Calculated properties

At the DD-RSH-CAM level, interstitial Ag in Ge4 S3 Se1 (P-1, No. 2) (an ordered alloy) (remark: a lower state may be missing; less sure for a partly filled d or f shell; this method missed its lab check) shows a (+1/-1) charge transition level above the VBM of 1.18 eV and a (+1/-1) charge transition level below the CBM of 0.40 eV.

According to optB88-vdW//rev-vdW-DF2, the reaction Cu(P(CH3)3)(acac)* → Cu(P(CH3)3)* + acac* on Al-terminated θ-CuAl2(001) precovered with 16.4 H per nm² (1.83 nm² cell, acac: acetylacetonate) (remark: the same calculation in rev-vdW-DF2 missed its lab check on clean surfaces' barriers; the surface itself rearranges; a bond is so stretched that an adsorbate may be little more than its pieces; the layer rearranges into a higher form than its reference, and a lower one may exist; an adsorbed state may be short-lived; it may split as it lands; may include a further rebuilding of the surface; further bonds break past the saddle) has an ETS − EIS, with the adsorbed reactant as initial state of 0.10 eV.

According to RPBE//rev-vdW-DF2, the reaction TiCp2* → Ti(Cp)* + (Cp)* on N/Ti-terminated TiN(100) (remark: this method puts whole depositions too far uphill) has a reaction energy relative to isolated adsorbed species, without coadsorbate interactions of -0.03 eV.

At the HSE06 on r²SCAN geometries level, an O atom (bonded to 1 In and 2 Ga; 3.01 Å from the defect) at interstitial H (charge +1; as a hydroxyl; nearest metals In at 2.5 Å, In at 2.6 Å, Ga at 2.6 Å, In at 3.0 Å and In at 3.3 Å) in amorphous In-Ga oxide (In:Ga = 2:1) (remark: such values missed their lab check; a learned potential made the glass) shows a ¹⁷O quadrupolar coupling constant C_Q of 5.19 MHz.

According to r2SCAN meta-GGA, vacancy-assisted La migration in C1 Mo1 (P-6m2, No. 187) (on Mo's site, paired with a vacancy of Mo) (remark: not checked against measurements; the host rearranges differently round the pair and the lone vacancy) has a solute–vacancy binding enthalpy at 0 K (positive when the pair is bound) of 2.81 eV.

At the PBEsol + non-self-consistent spin-orbit coupling on rescaled r²SCAN geometries level, a free-standing 0.99 nm diameter [100] nanowire of N1 Ta1 (Fm-3m, No. 225) (32 atoms per repeat, as Ta16N16) (remark: functionals differ widely on its moments) shows a N(EF) of 0.709 states/(eV atom).

According to HSE06-D3(BJ)//r²SCAN+rVV10, the reaction Zr* + 4 F* + Ga(NMe2)3(g) → Zr vacancy + ZrF3(NMe2)(g) + GaF(NMe2)2(g) at a top Zr atom (originally bonded to 6 F) on ZrF4 in the amorphous phase (1.39 nm² cell) (remark: r2SCAN+rVV10 missed its lab check on which materials etch; one site of one small amorphous model) has an overall reaction energy per atom removed of 3.11 eV.

At the PBEsol ΔSCF on r²SCAN+rVV10 geometries level, a C atom (in C12H30HfN3; bonded to 3 H and C; one of 6 alike) of the adsorbed product of the step O-H* + Hf(NEt2)4 → O-Hf(NEt2)3* + HNEt2 on α-cristobalite SiO2(101) with 4.9 Q³ silanols/nm² (coverage 0.61 per nm²) (remark: not checked against measurements; the product may have lower forms) shows a core-level C 1s binding-energy shift (relative to C bonded to 3 H and C in gaseous Hf(NEt2)4) of -0.19 eV.